Q: What does r2SCAN+D4 give for Bi₂₀Se₃ in P-3m1?
A: The compression modulus is 30 GPa.